Relaxed structures from a DFT study of an adlayer of SiH on Si/Ti-terminated Ti5Si3(0001)

They can include metastable forms and reference structures, such as a clean host or a free molecule. Learned potentials proposed many of the starting structures, and made any amorphous part.

A slab (H16Si52Ti54, net moment 1.1 μB), relaxed in rev-vdW-DF2 with the first 48 atoms held:
122
Lattice="12.894 0 0 -6.447 11.1665 0 0 0 25" pbc="T T F"
Si 6.447 0.807 6
Si 2.525 1.458 6
Si 10.369 1.458 6
Ti 0 1.858 6
Ti 4.838 2.793 6
Ti 8.056 2.793 6
Si 0 4.529 6
Si 3.922 5.18 6
Si 8.972 5.18 6
Ti 6.447 5.58 6
Ti -1.609 6.515 6
Ti 1.609 6.515 6
Si 6.447 8.251 6
Si -2.525 8.902 6
Si 2.525 8.902 6
Ti 0 9.303 6
Ti -4.838 10.237 6
Ti 4.838 10.237 6
Ti 4.298 0 7.276
Ti 8.596 0 7.276
Ti -2.149 3.722 7.276
Ti 2.149 3.722 7.276
Ti -4.298 7.444 7.276
Ti 4.298 7.444 7.276
Ti 1.609 0.929 8.552
Ti 11.285 0.929 8.552
Ti 6.447 1.864 8.552
Si 3.922 2.264 8.552
Si 8.972 2.264 8.552
Si 0 2.915 8.552
Ti 4.838 4.651 8.552
Ti 8.056 4.651 8.552
Ti 0 5.586 8.552
Si -2.525 5.987 8.552
Si 2.525 5.987 8.552
Si 6.447 6.637 8.552
Ti -1.609 8.373 8.552
Ti 1.609 8.373 8.552
Ti 6.447 9.308 8.552
Si -3.922 9.709 8.552
Si 3.922 9.709 8.552
Si 0 10.36 8.552
Ti 4.298 0 9.829
Ti 8.596 0 9.829
Ti -2.149 3.722 9.829
Ti 2.149 3.722 9.829
Ti -4.298 7.444 9.829
Ti 4.298 7.444 9.829
Ti 4.953 10.303 10.84
Ti 4.954 2.859 10.949
Ti -1.615 6.511 11.048
Si 6.467 0.776 11.094
Si 10.366 1.456 11.085
Ti 8.064 2.787 11.11
Si -0.003 4.514 11.126
Si 3.905 5.212 11.093
Si 8.991 5.191 11.096
Ti 6.446 5.591 11.11
Si 6.444 8.249 11.085
Si -2.54 8.907 11.126
Si 2.604 8.948 11.15
Si 2.609 1.506 11.163
Ti 0.024 1.84 11.16
Ti 1.585 6.564 11.161
Ti 0.03 9.258 11.161
Ti -4.842 10.267 11.161
Ti 10.723 3.643 12.441
Ti 8.517 7.464 12.441
Ti 8.586 0.049 12.54
Ti 2.171 3.803 12.465
Ti 4.337 7.411 12.539
Ti -2.068 11.144 12.466
Si 4.078 9.799 13.032
Si 4.053 2.34 13.262
Ti 7.88 4.55 13.432
Si -2.634 5.922 13.374
Ti 6.441 1.842 13.612
Si 8.981 2.269 13.648
Si 0.093 2.946 13.592
Ti 4.818 4.655 13.607
Ti -0.022 5.666 13.595
Si 2.539 6.021 13.648
Si 6.456 6.643 13.646
Ti -1.55 8.312 13.594
Si -3.848 9.773 13.592
Si 0.037 10.352 13.649
Ti 11.321 0.927 13.671
Ti 1.889 8.535 13.734
Ti 6.463 9.341 13.67
Ti 1.921 1.109 13.813
Si -3.687 7.744 14.85
Si -1.582 4.099 14.851
Si 4.229 0.497 15.025
Si 2.543 3.417 15.023
Si 4.258 8.307 15.037
Si 2.876 10.704 15.037
Si 0.121 1.448 15.635
Si 7.718 3.081 15.618
Si 6.528 5.144 15.617
Si -1.074 6.822 15.639
Si -5.134 10.549 15.634
Si 1.297 6.829 15.658
Si 0.111 8.876 15.658
Si 5.276 10.49 15.706
H 1.588 4.133 15.971
H -2.072 10.479 15.973
H -2.125 3.759 16.202
H -4.255 7.446 16.2
H 8.625 0.034 16.282
Si 5.698 1.957 16.278
Si 4.543 3.958 16.276
H 4.343 7.454 16.282
H 8.714 2.779 16.709
H 6.765 6.159 16.706
H 0.089 2.28 16.89
H -1.813 6.398 16.88
H 2.075 6.433 16.881
H 0.159 9.747 16.883
H -4.431 10.103 16.889
H 5.066 10.369 17.199
H 6.067 1.22 17.536
H 4.089 4.648 17.532

A slab (H16Si52Ti54, net moment 1.1 μB), relaxed in rev-vdW-DF2 with the first 48 atoms held:
122
Lattice="12.894 0 0 -6.447 11.1665 0 0 0 25" pbc="T T F"
Si 6.447 0.807 6
Si 2.525 1.458 6
Si 10.369 1.458 6
Ti 0 1.858 6
Ti 4.838 2.793 6
Ti 8.056 2.793 6
Si 0 4.529 6
Si 3.922 5.18 6
Si 8.972 5.18 6
Ti 6.447 5.58 6
Ti -1.609 6.515 6
Ti 1.609 6.515 6
Si 6.447 8.251 6
Si -2.525 8.902 6
Si 2.525 8.902 6
Ti 0 9.303 6
Ti -4.838 10.237 6
Ti 4.838 10.237 6
Ti 4.298 0 7.276
Ti 8.596 0 7.276
Ti -2.149 3.722 7.276
Ti 2.149 3.722 7.276
Ti -4.298 7.444 7.276
Ti 4.298 7.444 7.276
Ti 1.609 0.929 8.552
Ti 11.285 0.929 8.552
Ti 6.447 1.864 8.552
Si 3.922 2.264 8.552
Si 8.972 2.264 8.552
Si 0 2.915 8.552
Ti 4.838 4.651 8.552
Ti 8.056 4.651 8.552
Ti 0 5.586 8.552
Si -2.525 5.987 8.552
Si 2.525 5.987 8.552
Si 6.447 6.637 8.552
Ti -1.609 8.373 8.552
Ti 1.609 8.373 8.552
Ti 6.447 9.308 8.552
Si -3.922 9.709 8.552
Si 3.922 9.709 8.552
Si 0 10.36 8.552
Ti 4.298 0 9.829
Ti 8.596 0 9.829
Ti -2.149 3.722 9.829
Ti 2.149 3.722 9.829
Ti -4.298 7.444 9.829
Ti 4.298 7.444 9.829
Ti -1.512 6.587 10.86
Ti 4.884 10.287 10.933
Si 6.469 0.791 11.046
Si 2.561 1.475 11.092
Si 10.342 1.481 11.089
Ti 4.861 2.779 11.063
Ti 8.041 2.849 11.125
Si -0.002 4.524 11.146
Si 3.929 5.166 11.063
Ti 1.63 6.518 11.136
Si 6.442 8.262 11.106
Si -2.554 8.928 11.117
Ti -4.85 10.276 11.108
Ti 0.019 1.858 11.17
Si 9.032 5.231 11.152
Ti 6.48 5.557 11.154
Si 2.574 8.932 11.18
Ti 0.008 9.271 11.153
Ti 4.354 0.005 12.438
Ti 8.568 0.053 12.53
Ti 2.144 3.726 12.452
Ti 10.744 3.69 12.524
Ti 4.321 7.335 12.463
Ti 8.521 7.496 12.52
Si -2.461 6.07 13.032
Si 3.978 9.635 13.188
Ti 6.467 2.017 13.421
Si 3.949 2.321 13.521
Ti 4.999 4.634 13.465
Ti 11.23 0.85 13.566
Ti 1.704 1.091 13.582
Si 8.978 2.298 13.638
Si 2.565 5.982 13.621
Ti 6.446 9.485 13.613
Si -3.929 9.716 13.558
Si 0.006 10.359 13.633
Si -0.086 2.932 13.658
Ti 8.209 4.808 13.713
Ti -1.682 8.374 13.672
Ti -0.107 5.605 13.765
Si 6.414 6.787 13.809
Ti 1.79 8.474 13.795
Si 3.783 0.196 14.854
Si 1.634 4.073 14.891
Si -2.368 4.588 15.044
Si -3.714 6.916 15.032
Si 2.651 10.764 15.026
Si -0.044 1.394 15.564
Si 5.301 3.049 15.56
Si 7.652 3.016 15.605
Si -5.064 10.64 15.572
Si 6.484 5.071 15.67
Si -1.359 6.781 15.717
Si 1.143 6.831 15.653
Si 5.579 8.206 15.714
Si -0.077 8.917 15.652
Si 4.977 10.583 15.687
Si 3.247 8.486 15.91
H 4.443 0.095 16.191
H 8.367 0.209 16.191
H 2.184 3.7 16.231
H 10.604 3.744 16.294
H 8.499 7.463 16.266
H 4.485 2.599 16.742
H -0.037 2.189 16.845
H 8.381 2.552 16.835
H -0.033 9.859 16.828
H -4.55 10.22 16.919
H 6.481 5.77 16.997
H 1.703 6.373 16.974
H 6.223 8.127 17.073
H -1.516 6.684 17.217
H 5.102 10.671 17.194
H 2.852 8.656 17.359

A slab (H18Si54Ti54, net moment 1.1 μB), relaxed in rev-vdW-DF2 with the first 48 atoms held:
126
Lattice="12.894 0 0 -6.447 11.1665 0 0 0 25" pbc="T T F"
Si 6.447 0.807 6
Si 2.525 1.458 6
Si 10.369 1.458 6
Ti 0 1.858 6
Ti 4.838 2.793 6
Ti 8.056 2.793 6
Si 0 4.529 6
Si 3.922 5.18 6
Si 8.972 5.18 6
Ti 6.447 5.58 6
Ti -1.609 6.515 6
Ti 1.609 6.515 6
Si 6.447 8.251 6
Si -2.525 8.902 6
Si 2.525 8.902 6
Ti 0 9.303 6
Ti -4.838 10.237 6
Ti 4.838 10.237 6
Ti 4.298 0 7.276
Ti 8.596 0 7.276
Ti -2.149 3.722 7.276
Ti 2.149 3.722 7.276
Ti -4.298 7.444 7.276
Ti 4.298 7.444 7.276
Ti 1.609 0.929 8.552
Ti 11.285 0.929 8.552
Ti 6.447 1.864 8.552
Si 3.922 2.264 8.552
Si 8.972 2.264 8.552
Si 0 2.915 8.552
Ti 4.838 4.651 8.552
Ti 8.056 4.651 8.552
Ti 0 5.586 8.552
Si -2.525 5.987 8.552
Si 2.525 5.987 8.552
Si 6.447 6.637 8.552
Ti -1.609 8.373 8.552
Ti 1.609 8.373 8.552
Ti 6.447 9.308 8.552
Si -3.922 9.709 8.552
Si 3.922 9.709 8.552
Si 0 10.36 8.552
Ti 4.298 0 9.829
Ti 8.596 0 9.829
Ti -2.149 3.722 9.829
Ti 2.149 3.722 9.829
Ti -4.298 7.444 9.829
Ti 4.298 7.444 9.829
Ti -1.527 6.562 10.952
Ti 4.95 10.301 10.957
Si 6.439 0.796 11.121
Si 2.532 1.462 11.072
Si 10.349 1.492 11.075
Ti -0.01 1.859 11.06
Ti 4.811 2.777 11.063
Si -0.005 4.526 11.093
Si 3.909 5.179 11.122
Ti 1.606 6.532 11.141
Si 6.467 8.216 11.075
Si -2.531 8.899 11.093
Ti 0.014 9.291 11.139
Ti -4.844 10.229 11.062
Ti 8.026 2.837 11.15
Si 9.051 5.225 11.165
Ti 6.471 5.531 11.15
Si 2.597 8.943 11.172
Ti 2.077 3.723 12.435
Ti -2.185 11.103 12.435
Ti 8.622 0.101 12.45
Ti -2.139 3.716 12.51
Ti 4.4 7.417 12.452
Ti -4.299 7.455 12.51
Si -2.288 6.122 13.319
Si 4.003 9.755 13.263
Ti 1.387 0.801 13.373
Si 3.779 2.181 13.405
Si -0.005 2.872 13.535
Si -3.962 9.724 13.537
Ti 11.243 0.901 13.578
Ti 6.404 1.956 13.575
Si 8.969 2.321 13.644
Ti 4.895 4.568 13.575
Si 2.653 6.044 13.56
Si 6.495 6.603 13.645
Ti 6.402 9.284 13.581
Si 0.113 10.441 13.559
Ti 0.124 5.5 13.688
Ti -1.623 8.523 13.686
Ti 1.849 8.512 13.808
Ti 8.449 4.876 13.98
Si 4.875 0.331 14.84
Si 2.723 4.057 14.84
Si -1.944 4.057 14.992
Si -3.906 7.453 14.992
Si 4.224 7.946 14.987
Si 2.548 10.854 14.985
Si 0.077 1.402 15.568
Si 5.325 3.072 15.627
Si 1.427 6.836 15.637
Si 0.185 8.99 15.638
Si -5.197 10.533 15.57
Si 7.691 3.038 15.672
Si 6.477 5.14 15.675
H 8.048 0.397 15.946
H 4.364 6.771 15.947
H 10.98 2.99 16.061
H 8.079 8.014 16.062
H 4.333 0.042 16.205
H 2.206 3.732 16.206
Si 9.482 5.473 16.233
Si -0.677 5.712 16.237
Si -1.838 7.728 16.236
Si 10.989 0.231 16.255
Si 5.69 9.403 16.257
H 0.339 2.436 16.633
H -4.172 10.245 16.637
H 4.585 2.646 16.865
H 8.402 2.611 16.928
H 6.463 5.969 16.93
H 2.188 6.423 16.869
H 0.206 9.859 16.867
H 10.536 0.94 17.503
H -0.354 5.032 17.54
H -2.273 8.348 17.536
H 6.075 8.658 17.507
H 9.142 5.278 17.681

A slab (H18Si54Ti54, net moment 1.1 μB), relaxed in rev-vdW-DF2 with the first 48 atoms held:
126
Lattice="12.894 0 0 -6.447 11.1665 0 0 0 25" pbc="T T F"
Si 6.447 0.807 6
Si 2.525 1.458 6
Si 10.369 1.458 6
Ti 0 1.858 6
Ti 4.838 2.793 6
Ti 8.056 2.793 6
Si 0 4.529 6
Si 3.922 5.18 6
Si 8.972 5.18 6
Ti 6.447 5.58 6
Ti -1.609 6.515 6
Ti 1.609 6.515 6
Si 6.447 8.251 6
Si -2.525 8.902 6
Si 2.525 8.902 6
Ti 0 9.303 6
Ti -4.838 10.237 6
Ti 4.838 10.237 6
Ti 4.298 0 7.276
Ti 8.596 0 7.276
Ti -2.149 3.722 7.276
Ti 2.149 3.722 7.276
Ti -4.298 7.444 7.276
Ti 4.298 7.444 7.276
Ti 1.609 0.929 8.552
Ti 11.285 0.929 8.552
Ti 6.447 1.864 8.552
Si 3.922 2.264 8.552
Si 8.972 2.264 8.552
Si 0 2.915 8.552
Ti 4.838 4.651 8.552
Ti 8.056 4.651 8.552
Ti 0 5.586 8.552
Si -2.525 5.987 8.552
Si 2.525 5.987 8.552
Si 6.447 6.637 8.552
Ti -1.609 8.373 8.552
Ti 1.609 8.373 8.552
Ti 6.447 9.308 8.552
Si -3.922 9.709 8.552
Si 3.922 9.709 8.552
Si 0 10.36 8.552
Ti 4.298 0 9.829
Ti 8.596 0 9.829
Ti -2.149 3.722 9.829
Ti 2.149 3.722 9.829
Ti -4.298 7.444 9.829
Ti 4.298 7.444 9.829
Ti 4.913 2.836 10.929
Ti -1.534 6.558 10.929
Ti 4.913 10.28 10.929
Si 6.453 0.794 11.092
Si 10.361 1.469 11.091
Ti 0.026 1.83 11.134
Ti 8.044 2.83 11.137
Si 0.007 4.516 11.092
Si 3.915 5.192 11.092
Ti 6.473 5.552 11.135
Ti 1.598 6.552 11.137
Si 6.454 8.239 11.092
Si -2.532 8.913 11.092
Ti 0.026 9.274 11.136
Ti -4.849 10.274 11.138
Si 2.592 1.497 11.171
Si 9.04 5.219 11.171
Si 2.593 8.941 11.17
Ti 8.575 0.061 12.47
Ti -2.106 3.671 12.467
Ti 2.129 3.784 12.47
Ti 4.342 7.395 12.468
Ti -4.317 7.506 12.47
Ti -2.106 11.116 12.468
Si 4.029 2.325 13.239
Si -2.417 6.046 13.239
Si 4.029 9.77 13.239
Ti 11.288 0.918 13.624
Ti 6.441 1.871 13.625
Si 8.998 2.291 13.616
Si 0.038 2.922 13.614
Ti 4.841 4.64 13.624
Ti -0.005 5.591 13.625
Si 2.551 6.015 13.615
Si 6.484 6.645 13.615
Ti -1.605 8.361 13.623
Ti 6.441 9.315 13.625
Si -3.896 9.735 13.617
Si 0.036 10.368 13.616
Ti 1.855 1.07 13.799
Ti 8.302 4.793 13.799
Ti 1.854 8.516 13.799
Si 4.238 0.514 14.996
Si 2.561 3.399 15.002
Si -2.209 4.233 14.996
Si -3.884 7.12 15.002
Si 4.236 7.958 14.996
Si 2.562 10.845 15.002
Si 0.111 1.454 15.667
Si 7.766 3.09 15.67
Si 6.557 5.175 15.667
Si 1.317 6.811 15.668
Si 0.111 8.897 15.668
Si -5.13 10.534 15.67
H 8.094 0.354 16.013
H 10.807 3.11 16.015
H 1.645 4.077 16.01
H 4.359 6.834 16.014
H 8.095 7.797 16.012
H -2.086 10.559 16.017
Si 11.011 0.239 16.257
Si 5.718 1.973 16.259
Si 4.562 3.961 16.257
Si -0.73 5.693 16.259
Si -1.883 7.682 16.258
Si 5.716 9.416 16.259
H 0.214 2.419 16.817
H 8.657 2.699 16.819
H 6.66 6.138 16.819
H 2.208 6.419 16.817
H 0.216 9.86 16.82
H -4.24 10.144 16.821
H 10.532 0.931 17.504
H 6.074 1.208 17.504
H 4.083 4.653 17.504
H -0.371 4.929 17.504
H -2.363 8.374 17.503
H 6.074 8.652 17.504

A slab (H18Si54Ti54, net moment 1 μB), relaxed in rev-vdW-DF2 with the first 48 atoms held:
126
Lattice="12.894 0 0 -6.447 11.1665 0 0 0 25" pbc="T T F"
Si 6.447 0.807 6
Si 2.525 1.458 6
Si 10.369 1.458 6
Ti 0 1.858 6
Ti 4.838 2.793 6
Ti 8.056 2.793 6
Si 0 4.529 6
Si 3.922 5.18 6
Si 8.972 5.18 6
Ti 6.447 5.58 6
Ti -1.609 6.515 6
Ti 1.609 6.515 6
Si 6.447 8.251 6
Si -2.525 8.902 6
Si 2.525 8.902 6
Ti 0 9.303 6
Ti -4.838 10.237 6
Ti 4.838 10.237 6
Ti 4.298 0 7.276
Ti 8.596 0 7.276
Ti -2.149 3.722 7.276
Ti 2.149 3.722 7.276
Ti -4.298 7.444 7.276
Ti 4.298 7.444 7.276
Ti 1.609 0.929 8.552
Ti 11.285 0.929 8.552
Ti 6.447 1.864 8.552
Si 3.922 2.264 8.552
Si 8.972 2.264 8.552
Si 0 2.915 8.552
Ti 4.838 4.651 8.552
Ti 8.056 4.651 8.552
Ti 0 5.586 8.552
Si -2.525 5.987 8.552
Si 2.525 5.987 8.552
Si 6.447 6.637 8.552
Ti -1.609 8.373 8.552
Ti 1.609 8.373 8.552
Ti 6.447 9.308 8.552
Si -3.922 9.709 8.552
Si 3.922 9.709 8.552
Si 0 10.36 8.552
Ti 4.298 0 9.829
Ti 8.596 0 9.829
Ti -2.149 3.722 9.829
Ti 2.149 3.722 9.829
Ti -4.298 7.444 9.829
Ti 4.298 7.444 9.829
Ti -1.525 6.563 10.93
Ti 4.951 10.302 10.989
Si 6.443 0.796 11.114
Si 2.531 1.461 11.084
Si 10.334 1.489 11.109
Ti -0.017 1.865 11.101
Ti 4.82 2.782 11.056
Ti 8.022 2.845 11.108
Si 0.004 4.536 11.07
Si 3.91 5.181 11.115
Si 9.048 5.224 11.13
Ti 6.474 5.524 11.106
Si 6.457 8.205 11.108
Si -2.515 8.901 11.07
Ti -4.84 10.219 11.101
Ti 1.616 6.539 11.153
Si 2.607 8.949 11.189
Ti 0.026 9.298 11.152
Ti 2.073 3.74 12.445
Ti -2.169 11.091 12.442
Ti 8.593 0.054 12.487
Ti -2.103 3.732 12.456
Ti 4.347 7.415 12.487
Ti -4.267 7.48 12.457
Si -2.338 6.095 13.275
Si 4.051 9.782 13.316
Ti 1.406 0.811 13.398
Si 3.799 2.192 13.376
Si 8.976 2.34 13.527
Si 6.516 6.601 13.528
Ti 6.43 1.974 13.563
Si -0.001 2.911 13.601
Ti 4.925 4.581 13.563
Ti 0.06 5.552 13.636
Si 2.61 6.037 13.614
Ti -1.61 8.441 13.64
Si -3.923 9.71 13.601
Si 0.087 10.404 13.612
Ti 11.21 0.974 13.661
Ti 6.451 9.221 13.66
Ti 8.386 4.841 13.774
Ti 1.897 8.538 13.96
Si 4.871 0.441 14.848
Si 2.829 4.001 14.852
Si -2.223 4.15 14.999
Si -3.965 7.164 15.002
Si 4.46 7.74 14.977
Si 2.484 11.157 14.978
Si 0.125 1.428 15.591
Si 5.417 3.126 15.625
Si 7.796 3.138 15.622
Si 6.616 5.182 15.624
Si -5.147 10.561 15.592
Si 1.255 6.752 15.703
Si 0.028 8.876 15.706
H 7.965 0.566 15.988
H 10.812 2.978 15.965
H 4.475 6.615 15.986
H 7.981 7.878 15.962
H 4.314 0.083 16.189
Si 10.986 0.235 16.24
H 2.236 3.689 16.188
Si -0.814 5.645 16.25
Si 2.948 9.146 16.192
Si 5.7 9.396 16.24
Si -1.969 7.64 16.256
H 0.309 2.419 16.709
H -4.196 10.228 16.709
H 4.692 2.702 16.875
H 8.537 2.706 16.856
H 6.616 6.043 16.856
H 2.129 6.34 16.86
H 0.108 9.841 16.861
H 10.554 0.859 17.538
H -0.432 4.936 17.522
H -2.392 8.322 17.531
H 6.02 8.709 17.54
H 2.608 8.944 17.638

A slab (H18Si54Ti54, net moment 1.2 μB), relaxed in rev-vdW-DF2 with the first 48 atoms held:
126
Lattice="12.894 0 0 -6.447 11.1665 0 0 0 25" pbc="T T F"
Si 6.447 0.807 6
Si 2.525 1.458 6
Si 10.369 1.458 6
Ti 0 1.858 6
Ti 4.838 2.793 6
Ti 8.056 2.793 6
Si 0 4.529 6
Si 3.922 5.18 6
Si 8.972 5.18 6
Ti 6.447 5.58 6
Ti -1.609 6.515 6
Ti 1.609 6.515 6
Si 6.447 8.251 6
Si -2.525 8.902 6
Si 2.525 8.902 6
Ti 0 9.303 6
Ti -4.838 10.237 6
Ti 4.838 10.237 6
Ti 4.298 0 7.276
Ti 8.596 0 7.276
Ti -2.149 3.722 7.276
Ti 2.149 3.722 7.276
Ti -4.298 7.444 7.276
Ti 4.298 7.444 7.276
Ti 1.609 0.929 8.552
Ti 11.285 0.929 8.552
Ti 6.447 1.864 8.552
Si 3.922 2.264 8.552
Si 8.972 2.264 8.552
Si 0 2.915 8.552
Ti 4.838 4.651 8.552
Ti 8.056 4.651 8.552
Ti 0 5.586 8.552
Si -2.525 5.987 8.552
Si 2.525 5.987 8.552
Si 6.447 6.637 8.552
Ti -1.609 8.373 8.552
Ti 1.609 8.373 8.552
Ti 6.447 9.308 8.552
Si -3.922 9.709 8.552
Si 3.922 9.709 8.552
Si 0 10.36 8.552
Ti 4.298 0 9.829
Ti 8.596 0 9.829
Ti -2.149 3.722 9.829
Ti 2.149 3.722 9.829
Ti -4.298 7.444 9.829
Ti 4.298 7.444 9.829
Ti 4.954 10.3 10.849
Ti -1.546 6.549 10.917
Ti 4.916 2.826 10.955
Si 6.467 0.785 11.108
Si 10.373 1.472 11.069
Ti 0.035 1.838 11.139
Si 0 4.51 11.092
Si 3.907 5.181 11.091
Ti 6.456 5.579 11.137
Ti 1.584 6.565 11.131
Si 6.457 8.234 11.109
Si -2.535 8.911 11.104
Si 2.606 8.945 11.122
Ti 0.038 9.267 11.107
Ti -4.835 10.263 11.142
Si 2.604 1.5 11.197
Ti 8.055 2.816 11.184
Si 9.02 5.215 11.18
Ti 8.625 0.068 12.5
Ti 10.775 3.65 12.505
Ti 2.113 3.783 12.487
Ti 4.319 7.357 12.471
Ti -2.091 11.124 12.488
Ti 8.534 7.54 12.557
Si 4.048 9.716 13.029
Si -2.554 6.036 13.155
Si 4.036 2.341 13.284
Ti -1.466 8.284 13.525
Ti 11.317 0.825 13.561
Ti 6.454 1.835 13.622
Si 0.013 2.884 13.624
Ti -0.099 5.628 13.604
Si 2.489 6.027 13.595
Si -3.888 9.803 13.617
Si 0.08 10.35 13.561
Si 9.024 2.249 13.712
Ti 4.842 4.646 13.654
Ti 8.202 4.679 13.742
Si 6.447 6.662 13.651
Ti 1.887 8.513 13.668
Ti 6.435 9.318 13.704
Ti 1.921 1.128 13.947
Si 4.451 0.321 14.97
Si 2.383 3.681 14.968
Si -2.146 4.415 14.991
Si 4.274 8.15 14.969
Si 2.742 10.652 14.991
Si -3.388 7.997 15.259
Si -0.152 1.485 15.621
Si 6.553 5.112 15.645
Si 1.263 6.814 15.587
Si 0.16 8.877 15.557
Si 7.74 2.983 15.703
Si -1.167 6.742 15.659
Si 5.071 10.396 15.669
Si -5.362 10.6 15.663
Si 8.998 5.836 15.894
H 1.447 4.253 16.011
H -1.938 10.401 16.01
H 8.527 0.097 16.207
Si 2.913 1.71 16.194
H -1.994 3.478 16.165
Si 4.438 3.92 16.211
H 4.309 7.297 16.216
Si 5.66 1.952 16.265
H -3.457 8.895 16.469
H 8.676 2.635 16.829
H 2.034 6.43 16.822
H 0.179 9.69 16.822
H -0.107 2.278 16.897
H 6.477 5.991 16.871
H -4.919 10.321 17.072
H -1.379 6.716 17.155
H 4.962 10.346 17.177
H 8.958 5.522 17.368
H 4.057 4.57 17.513
H 5.924 1.228 17.558
H 2.574 1.53 17.641

A slab (H20Si56Ti54, net moment 1.1 μB), relaxed in rev-vdW-DF2 with the first 48 atoms held:
130
Lattice="12.894 0 0 -6.447 11.1665 0 0 0 25" pbc="T T F"
Si 6.447 0.807 6
Si 2.525 1.458 6
Si 10.369 1.458 6
Ti 0 1.858 6
Ti 4.838 2.793 6
Ti 8.056 2.793 6
Si 0 4.529 6
Si 3.922 5.18 6
Si 8.972 5.18 6
Ti 6.447 5.58 6
Ti -1.609 6.515 6
Ti 1.609 6.515 6
Si 6.447 8.251 6
Si -2.525 8.902 6
Si 2.525 8.902 6
Ti 0 9.303 6
Ti -4.838 10.237 6
Ti 4.838 10.237 6
Ti 4.298 0 7.276
Ti 8.596 0 7.276
Ti -2.149 3.722 7.276
Ti 2.149 3.722 7.276
Ti -4.298 7.444 7.276
Ti 4.298 7.444 7.276
Ti 1.609 0.929 8.552
Ti 11.285 0.929 8.552
Ti 6.447 1.864 8.552
Si 3.922 2.264 8.552
Si 8.972 2.264 8.552
Si 0 2.915 8.552
Ti 4.838 4.651 8.552
Ti 8.056 4.651 8.552
Ti 0 5.586 8.552
Si -2.525 5.987 8.552
Si 2.525 5.987 8.552
Si 6.447 6.637 8.552
Ti -1.609 8.373 8.552
Ti 1.609 8.373 8.552
Ti 6.447 9.308 8.552
Si -3.922 9.709 8.552
Si 3.922 9.709 8.552
Si 0 10.36 8.552
Ti 4.298 0 9.829
Ti 8.596 0 9.829
Ti -2.149 3.722 9.829
Ti 2.149 3.722 9.829
Ti -4.298 7.444 9.829
Ti 4.298 7.444 9.829
Ti 4.894 2.829 10.919
Ti -1.528 6.549 10.949
Ti 4.91 10.273 10.954
Si 6.444 0.788 11.081
Si 10.349 1.464 11.087
Ti 0.006 1.832 11.085
Ti 8.028 2.833 11.111
Si 0.004 4.505 11.115
Si 3.904 5.197 11.101
Ti 6.474 5.545 11.105
Ti 1.599 6.538 11.106
Si 6.47 8.233 11.082
Si -2.525 8.909 11.088
Ti 0.025 9.286 11.135
Ti -4.845 10.258 11.129
Si 2.568 1.489 11.16
Si 9.05 5.217 11.158
Si 2.596 8.939 11.192
Ti 8.565 0.065 12.477
Ti 10.755 3.658 12.462
Ti 2.088 3.813 12.536
Ti 4.39 7.417 12.475
Ti -4.277 7.47 12.484
Ti -2.118 11.11 12.488
Si 3.861 2.306 13.147
Si -2.33 6.022 13.29
Si 4.018 9.771 13.276
Si 0.021 2.87 13.545
Ti 4.934 4.558 13.516
Si 2.605 6.092 13.527
Ti 11.246 0.919 13.649
Ti 6.312 1.925 13.57
Si 8.907 2.322 13.569
Si 6.531 6.588 13.573
Ti -1.598 8.363 13.582
Ti 6.441 9.287 13.591
Si -3.89 9.707 13.6
Si 0.022 10.378 13.598
Ti 1.743 0.93 13.706
Ti 0.086 5.506 13.75
Ti 8.416 4.836 13.888
Ti 1.873 8.543 13.943
Si -2.024 3.919 14.924
Si 4.46 7.736 14.945
Si 2.426 11.129 14.945
Si 4.267 0.66 14.957
Si -3.961 7.362 14.955
Si 2.884 4.267 15.176
Si 0.11 1.358 15.615
Si 5.137 2.979 15.621
Si 7.601 3.021 15.586
Si 6.461 5.128 15.576
Si 1.125 6.945 15.721
Si -0.048 9.059 15.659
Si -5.164 10.437 15.671
Si 2.539 2.086 15.868
H 7.947 0.533 15.995
H 10.849 2.862 16.008
H 4.479 6.652 15.993
H 7.985 7.906 16.007
H -2.017 10.905 16.144
Si 10.916 0.179 16.201
Si 9.382 5.341 16.16
Si -0.876 5.579 16.244
Si -1.918 7.66 16.224
Si 2.937 9.139 16.161
Si 5.667 9.372 16.235
H 2.853 5.184 16.377
H 0.05 2.298 16.799
H 0.041 9.977 16.844
H -4.199 10.076 16.768
H 8.273 2.633 16.877
H 6.468 5.872 16.884
H 5.026 2.995 17.13
H 1.632 6.738 17.122
H 2.497 1.759 17.339
H 10.514 0.839 17.493
H -2.398 8.26 17.52
H 5.945 8.645 17.524
H -0.495 4.947 17.555
H 9.021 5.168 17.604
H 2.622 8.985 17.617
